Simulation summary

Experiment gives InSe (phase not stated) a density of 5.55 g/cm³. Calculations on InSe (I4/mcm, no. 140) with r2SCAN yield a density of 5.682 g/cm³, a mean distance to the nearest neighbour of 2.819 Å, a lattice constant a of 8.149 Å, a lattice constant c of 6.822 Å and a mean distance from the Se site to its 2 nearest neighbours of 2.621 Å.

When VC (Fm-3m) is measured, the density is 5.65 g/cm³ (NaCl type) and a = 4.18 Å (NaCl type). With LDA, we obtain for cubic VC a density of 6.098 g/cm³, a mean distance to the nearest neighbour of 2.047 Å, a lattice constant a of 4.093 Å and a mean distance from the V site to its 6 nearest neighbours of 2.047 Å.